{"formula": "wurtzite AlN", "sg": "P6_3mc", "case": "C–O complex (CN–ON), charge +1, spin 1/2, about C1 symmetry, nucleus: Al with 2 N at 1.86 to 1.87 Å, 1 C at 1.91 Å and 1 O at 1.96 Å, 1.91 Å from the atom with the most spin", "xc": "DD-PBE0 on HSE06 geometries", "quadrupole coupling eQVzz/h of ²⁷Al [MHz]": 16.0, "net spin on the atom (in its Voronoi cell) [electrons]": 0.003}
{"formula": "alpha-Al2O3", "case": "F–Zr complex (FO–ZrAl), charge -1, spin 1/2, about C1 symmetry, nucleus: Al with 1 F at 1.73 Å and 5 O at 1.88 to 1.98 Å, 3.1 Å from the atom with the most spin", "xc": "PBEsol on HSE06 geometries", "quadrupole coupling eQVzz/h of ²⁷Al [MHz]": -7.10, "net spin on the atom (in its Voronoi cell) [electrons]": 0.040}